DFT results

According to DFT-r2SCAN, the Zn-for-Al or Zn-for-In substitution at the heterointerface of In0.5Al0.5As on (001)-oriented InP (1.43×10¹⁴ per cm²) has a substitutional impurity energy on the indium site in the bulk region of InP, referenced to the principal interface site of 0.08 eV, an energy change on moving the impurity from the main interface site to the In site in the 7th atomic layer of InP of 0.08 eV, a relative energy (substituting for In in atomic layer 3 of InP, vs. main interface site) of 0.03 eV, an energy on the In site in the first atomic layer of InP relative to the main interface site of 0.00 eV, a ΔE (substituting for Al in In0.5Al0.5As atomic layer 2, relative to the main interface site) of 0.00 eV and a substitutional impurity energy on the indium site in the bulk region of In0.5Al0.5As, referenced to the principal interface site of 0.06 eV. According to DFT-HSE06, As_Si at the PtSi(110)/Si(111) interface (1.3×10¹⁴ per cm²) (remark: a nearly equal site gives another shift; an idealized interface; the same calculation in r2SCAN failed its lab check) has a total energy with the impurity replacing Si in the interior of Si minus that with it at the main interface site of 0.55 eV, an energy change on moving the impurity from the main interface site to a substitutional site in the third atomic layer of Si of 0.30 eV, a ΔE vs. main interface site (Si site, atomic layer 1 of Si) of 0.00 eV and a substitutional impurity energy on the silicon site in the bulk region of PtSi, referenced to the principal interface site of 1.14 eV. At the DFT-r2SCAN level, the Zn-for-Al or Zn-for-Ga substitution at the heterointerface of Al0.25Ga0.75N on (0001)-oriented GaN (2.85×10¹⁴ per cm²) shows a substitutional impurity energy on the gallium site in the bulk region of GaN, referenced to the principal interface site of 0.00 eV, an energy on the Ga site in the fifth atomic layer of GaN relative to the main interface site of 0.00 eV, a relative energy (substituting for Ga in atomic layer 3 of GaN, vs. main interface site) of 0.00 eV, an energy on the Ga site in the first atomic layer of GaN relative to the main interface site of 0.01 eV, a ΔE (substituting for Al in Al0.25Ga0.75N atomic layer 2, relative to the main interface site) of 0.03 eV and a substitutional impurity energy on the gallium site in the bulk region of Al0.25Ga0.75N, referenced to the principal interface site of 0.09 eV. At the DFT-r2SCAN level, Si0.5Ge0.5 on Ge(001) with a substitutional S impurity (Ge or Si site) at the interface (1.55×10¹⁴ per cm²) (remark: the alloy is an ordered stand-in) shows a total energy with the impurity replacing Ge in the interior of Ge minus that with it at the main interface site of 0.26 eV, an E(Ge site, 6th atomic layer of Ge) − E(main interface site) of 0.26 eV, an energy change on moving the impurity from the main interface site to a substitutional site in the third atomic layer of Ge of 0.25 eV, a ΔE vs. main interface site (Ge site, atomic layer 1 of Ge) of 0.17 eV, an E(interstitial at interface) − E(main interface site) of -0.01 eV and an energy on the Ge site in the first atomic layer of Si0.5Ge0.5 relative to the main interface site of 0.03 eV. According to DFT-HSE06, Mg in place of Ga at the interface of ErAs(001) on GaAs(001), ending in As (1.56×10¹⁴ per cm²) (remark: an idealized interface; the same calculation in r2SCAN failed its lab check on Si and Ge) has a substitutional impurity energy on the gallium site in the bulk region of GaAs, referenced to the principal interface site of 0.29 eV, a relative energy for Ga-site substitution in the fourth GaAs atomic layer (main interface site = 0) of 0.00 eV and a ΔE (substituting for Ga in GaAs atomic layer 2, relative to the main interface site) of 0.07 eV. According to DFT-r2SCAN, the Se-for-Ge or Se-for-Si substitution at the heterointerface of SiO2 on (001)-oriented Si0.5Ge0.5 (1.62×10¹⁴ per cm²) (remark: another sort of site lies lower; energies inside the oxide are probably several eV too high; a lone dopant may differ; an idealized interface; this method failed its lab check) has a substitutional impurity energy on the germanium site in the bulk region of Si0.5Ge0.5, referenced to the principal interface site of 0.73 eV, a substitutional impurity energy on the silicon site in the bulk region of Si0.5Ge0.5, referenced to the principal interface site of 0.86 eV, a ΔE (replacing Si in Si0.5Ge0.5 atomic layer 6, with respect to the main interface site) of 0.90 eV, a relative energy (substituting for Ge in atomic layer 3 of Si0.5Ge0.5, vs. main interface site) of 0.86 eV, a relative energy (substituting for Si in atomic layer 3 of Si0.5Ge0.5, vs. main interface site) of 0.52 eV and a ΔE (substituting for Ge in Si0.5Ge0.5 atomic layer 2, relative to the main interface site) of 0.13 eV. At the DFT-r2SCAN level, S_Si at the A-type CoSi2/Si(111) interface (1.95×10¹⁴ per cm²) (remark: a nearly equal site gives another shift; the contact is strongly strained; a lone dopant may differ; an idealized interface; this method failed its lab check) shows a total energy with the impurity replacing Si in the interior of Si minus that with it at the main interface site of 0.18 eV, an E(Si site, 6th atomic layer of Si) − E(main interface site) of 0.16 eV, an energy change on moving the impurity from the main interface site to a substitutional site in the third atomic layer of Si of 0.12 eV, a ΔE vs. main interface site (Si site, atomic layer 1 of Si) of 0.03 eV, an energy on the Si site in the first atomic layer of CoSi2 relative to the main interface site of 0.00 eV and a ΔE (substituting for Co in CoSi2 atomic layer 2, relative to the main interface site) of -0.05 eV. At the DFT-r2SCAN level, Ti5Si3(0001)//Si0.5Ge0.5(111) interface, C on Ge/Si site (1.88×10¹⁴ per cm²) (remark: another sort of site lies lower; the contact is strongly strained; a lone dopant may differ; an idealized interface; this method failed its lab check) shows an energy difference, bulk interstitial in Ti5Si3 minus principal interface site of -1.23 eV and a substitutional impurity energy on the silicon site in the bulk region of Ti5Si3, referenced to the principal interface site of 3.37 eV. At the DFT-r2SCAN level, the Sb-for-Ge or Sb-for-Si substitution at the heterointerface of SiO2 on (001)-oriented Si0.5Ge0.5 (1.62×10¹⁴ per cm²) (remark: a nearly equal site gives another shift; energies inside the oxide are probably several eV too high; an idealized interface; this method failed its lab check) shows a substitutional impurity energy on the silicon site in the bulk region of Si0.5Ge0.5, referenced to the principal interface site of -0.08 eV, a substitutional impurity energy on the germanium site in the bulk region of Si0.5Ge0.5, referenced to the principal interface site of -0.12 eV, a ΔE (replacing Si in Si0.5Ge0.5 atomic layer 6, with respect to the main interface site) of -0.03 eV, a relative energy (substituting for Si in atomic layer 3 of Si0.5Ge0.5, vs. main interface site) of 0.07 eV, a relative energy (substituting for Ge in atomic layer 3 of Si0.5Ge0.5, vs. main interface site) of 0.00 eV and a ΔE (substituting for Si in Si0.5Ge0.5 atomic layer 2, relative to the main interface site) of 0.07 eV. According to DFT-HSE06, B in place of Ge at the interface of GaAs on Ge(001) (1.55×10¹⁴ per cm²) has a total energy with the impurity replacing Ge in the interior of Ge minus that with it at the main interface site of 0.05 eV, a site energy when replacing a host atom in the second germanium atomic layer, with the main interface site taken as zero of 0.00 eV and a ΔE vs. main interface site (Ge site, atomic layer 1 of Ge) of 0.08 eV. According to DFT-HSE06, Si0.5Ge0.5 on Ge(001) with a substitutional Te impurity (Ge or Si site) at the interface (1.55×10¹⁴ per cm²) (remark: the alloy is an ordered stand-in) has a total energy with the impurity replacing Ge in the interior of Ge minus that with it at the main interface site of 0.19 eV, an energy on the Ge site in the first atomic layer of Si0.5Ge0.5 relative to the main interface site of 0.00 eV, a ΔE (substituting for Ge in Si0.5Ge0.5 atomic layer 2, relative to the main interface site) of 0.01 eV and a substitutional impurity energy on the germanium site in the bulk region of Si0.5Ge0.5, referenced to the principal interface site of -0.07 eV. According to DFT-HSE06, Ga_Si at the TiSi(010)/Si(110) interface (1.59×10¹⁴ per cm²) (remark: the contact is strongly strained; an idealized interface; the same calculation in r2SCAN failed its lab check) has a total energy with the impurity replacing Si in the interior of Si minus that with it at the main interface site of 1.46 eV, an energy change on moving the impurity from the main interface site to a substitutional site in the third atomic layer of Si of 0.99 eV, a ΔE vs. main interface site (Si site, atomic layer 1 of Si) of 0.00 eV and a substitutional impurity energy on the silicon site in the bulk region of TiSi, referenced to the principal interface site of 1.19 eV. According to DFT-r2SCAN, phosphorus substituted for germanium or silicon at the interface of Si0.5Ge0.5 grown on Si(111) (1.95×10¹⁴ per cm²) (remark: the alloy is an ordered stand-in) has a substitutional impurity energy on the germanium site in the bulk region of Si0.5Ge0.5, referenced to the principal interface site of 0.12 eV. According to DFT-r2SCAN, phosphorus replacing silicon at the interface of TiC(111) with 4H-SiC(000-1) (3.05×10¹⁴ per cm²) (remark: a nearly equal site gives another shift; an idealized interface; this method failed its lab check on Si and Ge) has an energy cost of moving the impurity from the main interface site to an Si site deep inside the 4H polytype of SiC of 0.24 eV, a relative energy of a dopant substituting for Si in the 6th atomic layer of 4H-SiC (main interface site = 0) of 0.22 eV, a layer-resolved impurity energy, Si-substitutional, atomic layer 4 of 4H-SiC, with the main interface site set to zero of 0.07 eV and a relative energy of a dopant substituting for Si in the 2nd atomic layer of 4H-SiC (main interface site = 0) of 0.00 eV. At the DFT-r2SCAN level, Pt/GaN junction, Pt(311) on GaN(10-10), with C_N at the interface (2.02×10¹⁴ per cm²) (remark: an idealized interface; this method failed its lab check on Si and Ge) shows a substitutional impurity energy on the nitrogen site in the bulk region of GaN, referenced to the principal interface site of 1.60 eV, a ΔE (replacing N in GaN atomic layer 6, with respect to the main interface site) of 1.52 eV, a relative energy (substituting for N in atomic layer 3 of GaN, vs. main interface site) of 1.15 eV and an energy on the N site in the first atomic layer of GaN relative to the main interface site of 0.00 eV. At the DFT-HSE06 level, N in place of Ge or Si at the interface of CoSi2(001) on Si0.5Ge0.5(001) (1.62×10¹⁴ per cm²) (remark: another sort of site lies lower; the contact is strongly strained; an idealized interface; the same calculation in r2SCAN failed its lab check) shows a substitutional impurity energy on the germanium site in the bulk region of Si0.5Ge0.5, referenced to the principal interface site of 2.82 eV, a relative energy (substituting for Si in atomic layer 3 of Si0.5Ge0.5, vs. main interface site) of 2.35 eV, an energy on the Si site in the first atomic layer of CoSi2 relative to the main interface site of 0.00 eV and a substitutional impurity energy on the silicon site in the bulk region of CoSi2, referenced to the principal interface site of 4.48 eV. According to DFT-r2SCAN, P_Si at the A-type NiSi2/Si(111) interface (1.95×10¹⁴ per cm²) (remark: a lone dopant may differ; an idealized interface; this method failed its lab check) has a substitutional impurity energy on the silicon site in the bulk region of NiSi2, referenced to the principal interface site of 0.78 eV. At the DFT-r2SCAN level, Pt_Ni at the NiGe(212)/Ge(001) interface (1.55×10¹⁴ per cm²) (remark: the contact is strongly strained; an idealized interface; this method failed its lab check) shows a total energy with the impurity replacing Ge in the interior of Ge minus that with it at the main interface site of 1.62 eV, a ΔE (substituting for Ni in NiGe atomic layer 2, relative to the main interface site) of 0.00 eV, a relative energy (substituting for Ni in atomic layer 3 of NiGe, vs. main interface site) of 0.07 eV and a substitutional impurity energy on the nickel site in the bulk region of NiGe, referenced to the principal interface site of 0.17 eV. According to DFT-r2SCAN, N in place of Si at the interface of NiSi(212) on Si(001) (1.69×10¹⁴ per cm²) (remark: another sort of site lies lower; the contact is strongly strained; an idealized interface; this method failed its lab check) has a ΔE vs. main interface site (Si site, atomic layer 1 of Si) of 0.42 eV, a substitutional impurity energy on the silicon site in the bulk region of NiSi, referenced to the principal interface site of 2.90 eV and a substitutional impurity energy on the nickel site in the bulk region of NiSi, referenced to the principal interface site of 0.48 eV. According to DFT-r2SCAN, Al_Si at the Ti5Si3(0001)/Si(111) interface (1.95×10¹⁴ per cm²) (remark: another sort of site lies lower; the contact is strongly strained; an idealized interface; this method failed its lab check) has a substitutional impurity energy on the silicon site in the bulk region of Ti5Si3, referenced to the principal interface site of 1.31 eV. According to DFT-r2SCAN, the B-for-Al or B-for-Ga substitution at the heterointerface of AlAs on (001)-oriented GaAs (1.56×10¹⁴ per cm²) has a substitutional impurity energy on the gallium site in the bulk region of GaAs, referenced to the principal interface site of 0.00 eV, an E(Ga site, 8th atomic layer of GaAs) − E(main interface site) of 0.00 eV, a relative energy for Ga-site substitution in the fourth GaAs atomic layer (main interface site = 0) of 0.00 eV, a ΔE (substituting for Ga in GaAs atomic layer 2, relative to the main interface site) of 0.05 eV, an energy on the Al site in the first atomic layer of AlAs relative to the main interface site of 0.09 eV and a substitutional impurity energy on the aluminum site in the bulk region of AlAs, referenced to the principal interface site of 0.18 eV. According to DFT-r2SCAN, S in place of Ge or Si at the interface of Si0.5Ge0.5 on Si(110) (1.19×10¹⁴ per cm²) (remark: the alloy is an ordered stand-in) has an E(interstitial in Si interior) − E(main interface site) of 0.15 eV, a total energy with the impurity replacing Si in the interior of Si minus that with it at the main interface site of 0.07 eV, an E(Si site, 5th atomic layer of Si) − E(main interface site) of 0.07 eV, an energy change on moving the impurity from the main interface site to a substitutional site in the third atomic layer of Si of 0.07 eV, a site energy when replacing a host atom in the second silicon atomic layer, with the main interface site taken as zero of 0.06 eV and a ΔE vs. main interface site (Si site, atomic layer 1 of Si) of 0.11 eV. According to DFT-HSE06, Cu as an interstitial at the interface of Al0.25Ga0.75N on GaN(0001) (2.85×10¹⁴ per cm²) has an energy difference, bulk interstitial in GaN minus principal interface site of 0.06 eV, an E(interstitial at interface) − E(main interface site) of 0.00 eV and an energy difference, bulk interstitial in Al0.25Ga0.75N minus principal interface site of 0.05 eV. According to DFT-r2SCAN, P in place of Ge or Si at the interface of PtSi(110) on Si0.5Ge0.5(111) (1.25×10¹⁴ per cm²) (remark: a lone dopant may differ; an idealized interface; this method failed its lab check) has an energy on the Si site in the first atomic layer of PtSi relative to the main interface site of 0.00 eV and a substitutional impurity energy on the silicon site in the bulk region of PtSi, referenced to the principal interface site of 1.86 eV.